First-principles data

1. the reaction Ru(acac)* + H* → Ru* + Hacac* on Ru(10-11), Hacac: acetylacetone (enol), acac: acetylacetonate: harmonic transition-state theory on RPBE//rev-vdW-DF2 (remark: close to its periodic image, so may depend on the cell's size; the saddle is only one stage's, and another may be higher; DFT didn't follow the whole path) log10 k_fwd (s⁻¹ per site, unit coverages) at 200 °C -4.8, log10 k_fwd (s⁻¹ per site, unit coverages) at 300 °C -1.6, log10 k_fwd (s⁻¹ per site, unit coverages) at 400 °C 0.6, log10 of the backward rate constant in site⁻¹ s⁻¹ at 300 °C and unit coverages 5.5
2. loss of one Cl atom from adsorbed MoOCl4 to the Mo(110) surface, leaving MoOCl3* and Cl*, at a C2H5 precoverage of 3.6 per nm², A = 1.12 nm²: harmonic transition-state theory on RPBE//rev-vdW-DF2 (remark: the layer rearranges into a higher form than its reference, and a lower one may exist; an adsorbed state may be short-lived; it may split as it lands; may be too fast, as any rise to the separated fragments isn't counted) log10 of the forward rate constant in s⁻¹ at 200 °C 12.8, log10 of the forward rate constant in s⁻¹ at 300 °C 12.8, log10 of the forward rate constant in s⁻¹ at 400 °C 12.8